Calculated properties

* ordered Sc0.125Al0.875N (Cm, monoclinic), Ta-on-Al substitution (TaAl), ordered-alloy cell, site 2a, N coordination number 4, mean interatomic distance to these N atoms 1.91 Å: G₀W₀@r2SCAN + r2SCAN relaxation energies (remark: spin-orbit coupling matters here, and is left out; less sure for a partly filled d or f shell; the host's gap may be too narrow; not converged with the cell's size; not checked against measurements) double donor level (2+/+) above E_v 3.53 eV
* Cu substituting Al at the metastable Σ5 (310)[001] symmetrical tilt grain boundary of θ-CuAl2, one antisite atom per 0.91 nm²: DFT-PBEsol (remark: not checked against measurements) min E_seg vs. substitutional solute in bulk CuAl2 (E_seg < 0: segregation favored) -0.80 eV
* ligand exchange in water ([Co(H2O2)(O2)(H2O)4]⁺ + HO2⁻ ⇄ [Co(HO2)(H2O2)(O2)(H2O)3] + H2O), ligand, in any protonation state: peroxide: r2SCAN-D4/SMD//B3LYP-D4 with no outer waters (remark: the same calculation in ωB97M-V/SMD missed its lab check; the method's mean absolute error on like measurements is 8.8 log units; a ligand is largely a radical, so the oxidation state is only formal) binding constant expressed as log10 K at 25 °C 13.2
* formation of Ta(NH)I4* and HI* from Ta(NH)I5* and H* on the nitrogen-terminated (10-11) facet of ε-TaN: optB88-vdW//rev-vdW-DF2 (remark: the same calculation in rev-vdW-DF2 missed its lab check; a pose with a barely broken bond is lower; the barrier may be far too high, as the path may not begin at the reactant's lowest pose; probably too high; only an estimate, as no saddle converged) activation energy relative to the separately adsorbed reactants 2.21 eV
* the transition state in the aqueous cleavage of the Ge-Ge bond of Ge(GeH3)(SiH3)(OH)-GeH3 (a cluster model of SiGe) by HF, 3 further explicit waters, etchant at 1 mol/L, direct path with no adduct; at this point: Ge-F forms, Ge-Ge breaks and 2 H transfers: ωB97M-V/SMD//B3LYP-D4 Ge-Ge WBO (bond to leaving group) 0.04, IAO charge on the central Ge atom 0.89 e, intrinsic atomic orbital (IAO) charge of the departing germanium -0.34 e, Wiberg bond order of the Ge–F bond being formed 0.56
* gas-phase reaction GaMe2(nPr) → GaHMe2 + propene: ωB97M-V//PBE0-D3(BJ) (remark: this method missed its lab check) ΔH‡ (298 K), one step 137.9 kJ mol⁻¹, Gibbs free energy of activation at 298 K and 1 bar (one step) 145 kJ mol⁻¹, Gibbs free energy of activation at 500 K and 1 bar (one step) 147 kJ mol⁻¹, Gibbs free energy of activation at 700 K and 1 bar (one step) 149 kJ mol⁻¹
* (0001) face of ruthenium with 25% of its hcp hollows filled by oxygen in a 2×2 superstructure, surface Ru atom (bonded to 9 Ru, and to O and C of the adsorbate; 1.2 Å below the adsorbate-free surface's top heavy atom) beside intact adsorbed COS, adsorbed at a surface density of 0.99 × 10¹⁴ per cm²: r2SCAN ΔSCF on r2SCAN+rVV10 geometries (remark: its lab check passed, but had no case like this; partly dissociated, with a bond stretched by over 18%; at best metastable, as a reacted form is lower) Ru 3d5/2 binding energy (referenced to the Fermi level, calibrated to one measured line) 279.64 eV, Ru 3d5/2 core-level shift with respect to the substrate line -0.36 eV, initial-state contribution to the substrate-referenced ruthenium 3d5/2 binding-energy shift -0.28 eV, Ru 3d5/2 core-level shift from the substrate line (final-state part only) -0.08 eV
* InGaZnO4 (amorphous), random O atom, defect-free: r2SCAN with a full core hole (remark: such values missed their lab check; a learned potential made the glass) O K-edge XAS leading-edge position at a cross section of 0.25 Mb, averaged across the 7 absorbing atoms each bonded to 1 In, 1 Ga and 2 Zn, with 1 eV broadening and energies calibrated to the measured ZnO peak 532.27 eV, mean O K-edge centroid energy for 64 sites (528–548 eV window, 1 eV broadening, calibrated against the experimental ZnO peak) 538.56 eV, centroid energy E_c of the O K-edge X-ray absorption spectrum (integration window 528–548 eV, 1 eV broadening, measured ZnO peak as energy calibrant, smallest value for 64 sites) 537.96 eV, O K-edge absorption centroid (528–548 eV, 1 eV broadening, calibrated to the measured ZnO peak, maximum over 64 sites) 539.22 eV, site-to-site variation (1σ) in the O K-edge XAS centroid energy across 64 sites 0.27 eV, centroid of the O K-edge X-ray absorption spectrum from 528 to 548 eV, broadened by 1 eV, aligned to the experimental peak of ZnO and averaged over the 5 O sites coordinated by 2 Ga and 1 Zn 538.68 eV
* B-Ta2O5 (C2/c, monoclinic), P-on-O substitution (PO), 8f Wyckoff site, 2 Ta neighbours, mean distance 1.92 Å: DD-RSH-CAM (remark: a lower state may be missing; this method missed its lab check) highest thermodynamically stable charge state 7 e, lowest stable defect charge state -1 e
* reaction in which HF2⁻ cleaves the Hf–N bond of Hf(OH)3-NHHf(OH)3, a model fragment of an oxidised hafnium nitride surface, in an aqueous medium, 3 added explicit waters, c(etchant) = 1 mol/L, via initial addition of the new group to the metal: PBE0-D3(BJ)/SMD//B3LYP-D4 (remark: this method missed its lab check; the metal has fewer neighbors than in many solids, so may react far more easily than its film; the metal may hold too few waters; ωB97M-V's barriers on metals are below measured ones; forms with a further bridge, which can be much lower, were left out) largest free energy barrier at 25 °C measured from the reactants or any preceding on- or off-pathway minimum 87.7 kJ mol⁻¹, log10(k_Eyring/s⁻¹) per bond at 25 °C with 1 mol/L etchant -2.6
* Ni(CH2CHCH2)(a) → Ni(CH2CHCH)(a) + H(a) on NiSi(111)-Ni/Si: harmonic transition-state theory on optB88-vdW//rev-vdW-DF2 (remark: the same calculation in rev-vdW-DF2 missed its lab check on barriers; the barrier may be too low, as DFT didn't follow the whole path) log10 k_f(200 °C) in s⁻¹ 0.5, log10 k_f(300 °C) in s⁻¹ 2.7, log10 k_f(400 °C) in s⁻¹ 4.3, log10 k_b (s⁻¹ per site, unit coverages) at 300 °C 1.2
* freestanding Hf0.5Zr0.5O2 membrane with (001) faces and 8 cation layers, derived from the polar oIII polymorph (Pca2_1), polar c axis, alternating Hf/Zr layers, bare surfaces named for the polarization before relaxation: r2SCAN+rVV10 (remark: this method missed its lab check; the film left that phase as it relaxed, and what it became depends on the search) relaxation of the metal-layer spacing d_7,8 compared with the bulk crystal (first layer on the positive side of the polarization) 8.3 %
* dried amorphous SiO2, with strained, exposed Si and 1.4 free OH per nm², Br atom (in Br3Hf; bonded to Hf, and to Si of the surface) of reacted HfBr4 (split into Br3Hf (on O and Si) and Br (on Si)), coverage 0.69 per nm²: r2SCAN ΔSCF on r2SCAN+rVV10 geometries (remark: its lab check passed, but had no case like this; one small patch, and a learned potential made the glass; the surface is metastable, as it has a lower form; other products may be lower) E_B(Br 3d5/2) (adsorbate-free surface E_vac = 0, calibrated to one experimental line) 75.87 eV
* free-standing ZrO2 slab (parent phase: monoclinic P21/c, orientation: (010), cation layers: 6), ε_xx = ε_yy = -1.5%, clean slab: r2SCAN+rVV10 (remark: not checked against measurements) mean cation–anion bond length in cation layer 1 (numbered from the surface, average of the two faces) 2.078 Å, mean cation–anion bond length in cation layer 2 (numbered from the surface, average of the two faces) 2.133 Å, mean cation–anion bond length in cation layer 3 (numbered from the surface, average of the two faces) 2.128 Å
* amorphous phase of In-Ga-Zn-O with 3:1:1 cation stoichiometry, O atom (bonded to 2 In, 1 Ga and 1 Zn; 3.11 Å from the defect) at an O vacancy (charge 0; the missing O was bonded to 2 In and 2 Zn; nearest metals In at 1.7 Å, Zn at 2.1 Å, In at 2.2 Å, Zn at 2.6 Å and Ga at 3.2 Å): DFT-r2SCAN (remark: such values missed their lab check; a learned potential made the glass) oxygen-17 quadrupolar coupling C_Q 2.98 MHz, EFG tensor asymmetry 0.28
* single S-for-Ta substitution 4.0 Å under the terminating Al plane of Al3Ta(110), S moves off-site on relaxation: RPBE on rescaled rev-vdW-DF2 geometries (remark: the same calculation in rev-vdW-DF2 missed its lab check on pure metals) substitution energy of S for Ta (S referenced to gas-phase H2S minus H2, Ta to solid Ta) 1.83 eV
* pair of neutral Ga and Hf atoms in vacuum, ΔE = E_pair − ΣE_atom, lowest electronic state identified: scalar-relativistic CCSD(T) (remark: not checked against measurements; lacks spin-orbit coupling, which matters here) E_int at R = 1.6 Å 12.19 eV, E_int at R = 1.8 Å 4.843 eV, E_int at R = 2 Å 1.214 eV, E_int at R = 2.2 Å -0.643 eV, E_int at R = 2.4 Å -1.504 eV
* amorphous phase of In-Ga-Zn-O with 1:1:2 cation stoichiometry, Ga atom (neighbours O at 1.83, 1.84 and 1.87 Å; nearest metal Zn at 2.95 Å; 1.78 Å from the defect) with the most spin in its sphere at an O vacancy (charge +1; the missing O was bonded to 1 Ga and 2 Zn; nearest metals Ga at 1.8 Å, Zn at 2.0 Å, Zn at 2.4 Å, Zn at 3.5 Å and Zn at 3.7 Å): DFT-r2SCAN (remark: not checked against measurements; a learned potential made the glass; this method's Ga and In couplings were 30 to 70% too small in two measured radicals; the isotropic part lacks core polarization; this form is never the stable one in HSE06) a_iso for ⁶⁹Ga 1423 MHz, smallest-magnitude principal component of the ⁶⁹Ga HFC tensor 1363 MHz, intermediate-magnitude ⁶⁹Ga A-tensor principal component 1368 MHz, ⁶⁹Ga hyperfine coupling A_zz (largest-magnitude principal value) 1538 MHz
* neutral loss of OH on electron ionization of gaseous Mn(OH)(CO)3 (products: Mn(CO)3⁺ + OH + 2 e⁻): PBE0-D3(BJ)//ωB97X-D3(BJ) (remark: not checked against measurements) reaction threshold energy from thermochemistry at 0 K 10.58 eV
* amorphous In-Ga-Zn oxide (In:Ga:Zn = 1:3:2), O atom (bonded to 1 In and 2 Ga at 1.85 to 2.13 Å), defect-free, quenched sample 3: r2SCAN with semicore states (remark: such values missed their lab check; a learned potential made the glass) oxygen-17 quadrupolar coupling C_Q 4.92 MHz
* coherently strained Rh on Au(110), 3 monolayers: r2SCAN+rVV10 (remark: two layers have merged into one denser, buckled layer) surface work function 5.01 eV, closest film–substrate contact to Au, first film layer 2.74 Å, q_Bader per atom (first layer) 0.12 e, abs(m_s) per atom in the topmost layer, Hirshfeld partitioning 1.16 Bohr magnetons, top-layer ε_d relative to E_F -1.82 eV
* wurtzite AlN with In on 16.7% of the cation sites and Y on 16.7% of the cation sites, stress-free, one quasi-random Al32In8Y8N48 cell, single domain: DFT-r2SCAN (remark: the same calculation in r2SCAN+rVV10 missed its lab check) piezoelectric modulus d33 9.1 pm/V, piezoelectric modulus d31 -4.0 pm/V, piezoelectric modulus d15 -4.9 pm/V, d33,f piezo coefficient of a clamped thin film (c-axis direction) 5.83 pm/V
* atomic Si adsorbed on Si-terminated PtSi(011) (axes b < a < c): rev-vdW-DF2 (remark: this method missed its lab check) formation energy ΔE_f with respect to gaseous SiH4 and H2 0.04 eV
* amorphous Ga-Zn mixed oxide with a molar Ga-to-Zn ratio of 1:2, Zn atom (bonded to 4 O; 3.66 Å from the defect) at an O vacancy (charge +2; the missing O was bonded to 1 Ga and 3 Zn; nearest metals Ga at 2.1 Å, Zn at 2.2 Å, Zn at 2.4 Å, Zn at 3.1 Å and Zn at 3.1 Å): HSE06 on r2SCAN geometries (remark: such values missed their lab check; a learned potential made the glass) nuclear quadrupole coupling constant C_Q of ⁶⁷Zn 40.4 MHz
* perovskite-type BaTiO3, fully strained (001)-oriented film on SrVO3, P4mm symmetry, pseudocubic axes a ≤ b: DFT (LDA) (remark: not checked against measurements) mean Ti polar displacement along the a axis 0.000 Å, average polar displacement of Ti along b 0.000 Å, polar displacement parallel to c averaged over titanium sites 0.283 Å
* BH/Pt(111), slab cell with a surface area of 1.29 nm²: optB88-vdW//rev-vdW-DF2 ΔE_f per adsorbate at 0.8 nm^-2 vs. BH3(g) and H2(g), mean -2.23 eV, ΔE_f per adsorbate at 2.3 nm^-2 vs. BH3(g) and H2(g), mean -2.20 eV, ΔE_f per adsorbate at 4.7 nm^-2 vs. BH3(g) and H2(g), mean -2.11 eV, ΔE_f per adsorbate at 7.0 nm^-2 vs. BH3(g) and H2(g), mean -2.03 eV, ΔE_f per adsorbate at 9.3 nm^-2 vs. BH3(g) and H2(g), mean -1.92 eV, ΔE_f per adsorbate at 11.7 nm^-2 vs. BH3(g) and H2(g), mean -1.80 eV
* gaseous Mg(NH2), name: amidomagnesium: CCSD(T)//ωB97X-D3(BJ) (remark: not checked against measurements) vertical IE 7.14 eV, adiabatic ionisation energy 7.08 eV, vertical electron affinity (VEA) 1.03 eV, AEA 1.09 eV, negative-ion vertical detachment energy 1.11 eV
* β-Si3N4 (P63/m, hexagonal), antisite Si on the N sublattice (SiN), N site type: 3 × Si at mean 1.73 Å, spin polarization 1 μB at q = +2 and 0 μB at q = +1: DD-r2SCAN double donor level (2+/+) above E_v 0.74 eV, double donor level (2+/+) below E_c 6.21 eV
* pair of neutral Pd and Hf atoms in vacuum, ΔE = E_pair − ΣE_atom, lowest electronic state identified: scalar-relativistic CCSD(T) (remark: not checked against measurements) E_int at R = 0.9 Å 372.9 eV, E_int at R = 1 Å 223.2 eV
* clean Mo(110), intact adsorbed SiCl4, adsorbed at a surface density of 0.89 × 10¹⁴ per cm²: r2SCAN on r2SCAN+rVV10 geometries (remark: at best metastable, as a reacted form is lower) work function Φ of the adsorbate/substrate system 3.78 eV
* gas-phase reaction Al(CH3)BrCl → Al(CH3)Br + Cl: a collision-limit estimate on CCSD(T)//PBE0-D3(BJ) with Lindemann falloff (remark: not checked against measurements) common logarithm of an upper bound to k in s⁻¹ at 300 °C, N2 bath gas at 100 Pa -28.1
* reaction CH2CHC(O)CHCHCHC* + O* → CH2CHC(O)CHCCHC* + OH* on the Rh(111) surface: harmonic transition-state theory on r2SCAN+rVV10//rev-vdW-DF2 (remark: the same calculation in rev-vdW-DF2 missed its lab check on barriers; the slab's lower magnetic state isn't used) log10 of the forward rate coefficient in s⁻¹ per surface site at 200 °C, for unit coverages of the reactants -2.6, log10 of the forward rate coefficient in s⁻¹ per surface site at 300 °C, for unit coverages of the reactants 0.2, log10 of the forward rate coefficient in s⁻¹ per surface site at 400 °C, for unit coverages of the reactants 2.2, log10 k_b (s⁻¹ per site, unit coverages) at 300 °C 1.7